First-principles data

With a learned potential, on a structure that the potential relaxed and DFT didn't, we obtain for monoclinic Ag<sub>2</sub>S<sub>2</sub>O<sub>7</sub> (space group C2/c, No. 15) a volume by a learned potential, on a structure that it relaxed and DFT didn't of 13.01 Å³ per atom, a formation energy by a learned potential, on a structure that it relaxed and DFT didn't of -1.168 eV per atom and an energy above rivals by a learned potential, on a structure that it relaxed and DFT didn't of 8 meV per atom.
Calculations on ScSi (space group P63/mmc) with a learned potential, on a structure that the potential relaxed and DFT didn't yield a volume by a learned potential, on a structure that it relaxed and DFT didn't of 19.88 Å³ per atom, a formation energy by a learned potential, on a structure that it relaxed and DFT didn't of -0.626 eV per atom and an energy above rivals by a learned potential, on a structure that it relaxed and DFT didn't of 195 meV per atom.
Calculations on hexagonal La<sub>3</sub>NbS<sub>5</sub> (space group P6<sub>3</sub>/mcm, No. 193) with a learned potential, on a structure that the potential relaxed and DFT didn't yield a volume by a learned potential, on a structure that it relaxed and DFT didn't of 21.52 Å³ per atom, a formation energy by a learned potential, on a structure that it relaxed and DFT didn't of -2.100 eV per atom and an energy above rivals by a learned potential, on a structure that it relaxed and DFT didn't of 136 meV per atom.
With a learned potential, on a structure that the potential relaxed and DFT didn't, we obtain for tetragonal LiCa<sub>2</sub>RhH<sub>6</sub> (space group P4/mmm, No. 123) a volume by a learned potential, on a structure that it relaxed and DFT didn't of 9.62 Å³ per atom, a formation energy by a learned potential, on a structure that it relaxed and DFT didn't of -0.523 eV per atom and an energy above rivals by a learned potential, on a structure that it relaxed and DFT didn't of 66 meV per atom.
Calculations on Sc4MnRuO (space group F-43m) with a learned potential, on a structure that the potential relaxed and DFT didn't yield a volume by a learned potential, on a structure that it relaxed and DFT didn't of 16.50 Å³ per atom, a formation energy by a learned potential, on a structure that it relaxed and DFT didn't of -1.073 eV per atom and an energy above rivals by a learned potential, on a structure that it relaxed and DFT didn't of 106 meV per atom.
With a learned potential, on a structure that the potential relaxed and DFT didn't, we obtain for orthorhombic AuSbTe<sub>3</sub> (space group Pnma, No. 62) a volume by a learned potential, on a structure that it relaxed and DFT didn't of 31.43 Å³ per atom, a formation energy by a learned potential, on a structure that it relaxed and DFT didn't of -0.020 eV per atom and an energy above rivals by a learned potential, on a structure that it relaxed and DFT didn't of 61 meV per atom.
Calculations on trigonal Ca<sub>2</sub>ScAsS<sub>2</sub> (space group P3m1, No. 156) with a learned potential, on a structure that the potential relaxed and DFT didn't yield a volume by a learned potential, on a structure that it relaxed and DFT didn't of 22.03 Å³ per atom, a formation energy by a learned potential, on a structure that it relaxed and DFT didn't of -2.070 eV per atom and an energy above rivals by a learned potential, on a structure that it relaxed and DFT didn't of 86 meV per atom.
Calculations on tetragonal Ir<sub>8</sub>Ge (space group I4/mmm, No. 139) with a learned potential, on a structure that the potential relaxed and DFT didn't yield a volume by a learned potential, on a structure that it relaxed and DFT didn't of 14.10 Å³ per atom, a formation energy by a learned potential, on a structure that it relaxed and DFT didn't of 0.075 eV per atom and an energy above rivals by a learned potential, on a structure that it relaxed and DFT didn't of 148 meV per atom.
With a learned potential, on a structure that the potential relaxed and DFT didn't, we obtain for orthorhombic LiHgAs (space group Pnma, No. 62) a volume by a learned potential, on a structure that it relaxed and DFT didn't of 20.68 Å³ per atom, a formation energy by a learned potential, on a structure that it relaxed and DFT didn't of -0.360 eV per atom and an energy above rivals by a learned potential, on a structure that it relaxed and DFT didn't of 30 meV per atom.
With a learned potential, on a structure that the potential relaxed and DFT didn't, we obtain for trigonal NaNb<sub>4</sub>B<sub>6</sub>S<sub>2</sub> (space group P-3m1, No. 164) a volume by a learned potential, on a structure that it relaxed and DFT didn't of 11.41 Å³ per atom, a formation energy by a learned potential, on a structure that it relaxed and DFT didn't of -0.912 eV per atom and an energy above rivals by a learned potential, on a structure that it relaxed and DFT didn't of 54 meV per atom.
Calculations on orthorhombic Sc<sub>3</sub>B<sub>4</sub>C (space group Pmm2, No. 25) with a learned potential, on a structure that the potential relaxed and DFT didn't yield a volume by a learned potential, on a structure that it relaxed and DFT didn't of 10.86 Å³ per atom, a formation energy by a learned potential, on a structure that it relaxed and DFT didn't of -0.738 eV per atom and an energy above rivals by a learned potential, on a structure that it relaxed and DFT didn't of 83 meV per atom.
Calculations on monoclinic Li<sub>4</sub>SbN<sub>3</sub> (space group C2, No. 5) with a learned potential, on a structure that the potential relaxed and DFT didn't yield a volume by a learned potential, on a structure that it relaxed and DFT didn't of 10.51 Å³ per atom, a formation energy by a learned potential, on a structure that it relaxed and DFT didn't of -0.310 eV per atom and an energy above rivals by a learned potential, on a structure that it relaxed and DFT didn't of 166 meV per atom.
With a learned potential, on a structure that the potential relaxed and DFT didn't, we obtain for orthorhombic VPdP (space group Pnma, No. 62) a volume by a learned potential, on a structure that it relaxed and DFT didn't of 13.51 Å³ per atom, a formation energy by a learned potential, on a structure that it relaxed and DFT didn't of -0.610 eV per atom and an energy above rivals by a learned potential, on a structure that it relaxed and DFT didn't of 110 meV per atom.
With a learned potential, on a structure that the potential relaxed and DFT didn't, we obtain for monoclinic HB<sub>3</sub>O<sub>5</sub> (space group P2<sub>1</sub>, No. 4) a volume by a learned potential, on a structure that it relaxed and DFT didn't of 6.99 Å³ per atom, a formation energy by a learned potential, on a structure that it relaxed and DFT didn't of -2.404 eV per atom and an energy above rivals by a learned potential, on a structure that it relaxed and DFT didn't of 32 meV per atom.
With a learned potential, on a structure that the potential relaxed and DFT didn't, we obtain for orthorhombic MgB<sub>2</sub>C<sub>6</sub> (space group Pmna, No. 53) a volume by a learned potential, on a structure that it relaxed and DFT didn't of 9.71 Å³ per atom, a formation energy by a learned potential, on a structure that it relaxed and DFT didn't of -0.039 eV per atom and an energy above rivals by a learned potential, on a structure that it relaxed and DFT didn't of 94 meV per atom.
With a learned potential, on a structure that the potential relaxed and DFT didn't, we obtain for Sc2FeBe5B2 (space group P4/mbm) a volume by a learned potential, on a structure that it relaxed and DFT didn't of 10.77 Å³ per atom, a formation energy by a learned potential, on a structure that it relaxed and DFT didn't of -0.057 eV per atom and an energy above rivals by a learned potential, on a structure that it relaxed and DFT didn't of 350 meV per atom.